Task: estimate the r2SCAN+rVV10 result for a shorted capacitor of polar (Pca21) Hf0.5Zr0.5O2 (111) between Ru(0001) electrodes (6 cation planes thick, ordered alloy, hcp Ru strained to fit the film, abrupt single-domain model, polarization counted from cubic fluorite, polarized from bottom to top, with one added H atom in the top electrode, one per 45 Å², neutral cell) (remark: not checked against measurements).
Answer: distance from the added H to the nearest Ru (after relaxation) 1.84 Å